Calculated properties

compound & space group & system & method & typical distance from Rh to the nearest Rh [Å] & typical distance from Rh to the nearest Cu [Å] & typical distance from Rh to the nearest Al [Å] & typical distance from Cu to the nearest Cu [Å] & typical distance from Cu to the nearest Al [Å] & typical distance from Al to the nearest Al [Å] \\
\hline
tetragonal CuAl₂ & I4/mcm & Rh randomly substituted for Cu, Cu-site fraction 36%, overall site fraction 11.9/100 & PBEsol & 3.74 & 2.49 & 2.52 & 2.39 & 2.53 & 2.75 \\